Calculated properties

Cs3B3Se10 (P-1) / r²SCAN+rVV10 / E_form: -0.67 eV per atom
Sn3SiO8 (Immm) / r2SCAN meta-GGA / mean atomic volume: 11.0 Å^3/atom
Zr₂Pd₃Cu (P4mm, tetragonal) / r2SCAN meta-GGA / mean atomic volume: 16.8 Å^3/atom
Ba₂Sc₂O₅ (Ima2, orthorhombic), temperature: 300 / r2SCAN meta-GGA / lattice contribution to the thermal conductivity at room temperature, maximized over direction (Boltzmann equation, r2SCAN functional): 3.83 W/(m·K) / average lattice thermal conductivity κL at room temperature without isotope scattering (Boltzmann transport equation, r2SCAN): 3.18 W/(m·K) / four-phonon scattering fraction for heat-carrying modes at room temperature from the Boltzmann transport equation with r2SCAN: 8.6 % / Λ50 at room temperature (phonon BTE, r2SCAN): 49.5 nm / lattice thermal conductivity κa at room temperature from r2SCAN BTE calculations: 2.60 W/(m·K) / lattice thermal conductivity along the b axis at room temperature (BTE, r2SCAN): 3.10 W/(m·K)
pseudowollastonite-type SrGeO3 (C2/c) / r²SCAN's bands fitted to HSE06's (with spin-orbit coupling) / input bandgap (HSE06+SOC): 5.28 eV
NaIr₂GaAs (P4/nmm, tetragonal) / r2SCAN meta-GGA / net magnetic moment μ: 0.00 μB per atom
stannite silver zinc tin sulfide / r2SCAN meta-GGA / density: 4.78 g/cm3 / energy relative to the most stable decomposition products: 20 meV/atom / crystal binding energy relative to isolated atoms: 3.27 eV per atom; vs experiment: Ag2ZnSnS4 (pirquitasite, I-4): density 4.822 g/cm³ (calculated from X-ray cell, X-ray diffraction)
Ti3O5 (C2/m), (110) surface / r2SCAN meta-GGA / E_surf: 1.02 J m-2